Crystal  Case  Functional  Remark  ⁶⁷Zn quadrupole coupling constant (C_Q) [MHz]
amorphous InGaZnO4 of low density (5.24 g/cm³)  Zn atom (bonded to 4 O; 2.95 Å from the defect) at an O vacancy (charge 0; the missing O was bonded to 1 Ga and 2 Zn; nearest metals Ga at 1.6 Å, Zn at 1.7 Å, Zn at 2.1 Å, Zn at 2.9 Å and Ga at 3.0 Å)  LAK on r2SCAN geometries  such values missed their lab check; a learned potential made the glass; includes a lasting rearrangement of the glass  -15.7